Simulation summary

| compound | space group | case | functional | remark | result |
|---|---|---|---|---|---|
| La2CoGe | R3m | on the lattice of La2CoSi | AM05 | - | density of states within about 0.2 eV of the Fermi energy 1.087 states/eV per atom; Fermi velocity averaged over the Fermi surface 2.244 10⁵ m/s |
| VRuCoSi3 | R3m | -1% biaxial strain in the (0001) plane | WC | - | density of states within about 0.2 eV of the Fermi energy 0.612 states/eV per atom |
| WC2 (tungsten carbide) | R-3m | - | BEEF-vdW | - | density of states within about 0.2 eV of the Fermi energy 0.237 states/eV per atom |
| HfWTi2Si4 | Pm | on the lattice of HfZrTi2Si4 | r2SCAN+SOC | - | density of states within about 0.2 eV of the Fermi energy 0.523 states/eV per atom |
| ordered Zr1.5Ti1.5Te2 | Amm2 | - | r2SCAN+D3(BJ) | doubtful | density of states within about 0.2 eV of the Fermi energy 0.456 states/eV per atom |
| Zr3RhPd2Al3 intermetallic | P-62m | - | DFT-PBEsol | - | density of states within about 0.2 eV of the Fermi energy 0.638 states/eV per atom; polycrystalline shear modulus in the Voigt-Reuss-Hill approximation 49.57 GPa; VRH Young's modulus 134.0 GPa; elastic modulus C11 223.4 GPa; elastic modulus C12 102.0 GPa; elastic modulus C13 138.2 GPa |
| V8Au | I4/mmm | -2% biaxial strain in the (001) plane | DFT-r2SCAN | - | density of states within about 0.2 eV of the Fermi energy 0.930 states/eV per atom; strain-induced change in total energy 9.866 meV/atom; average in-plane normal stress (+ tensile, − compressive) -6.012 GPa |
| HfPt2Au intermetallic | I4/mmm | - | r2SCAN-L | - | density of states within about 0.2 eV of the Fermi energy 0.290 states/eV per atom; Fermi velocity averaged over the Fermi surface 6.768 10⁵ m/s |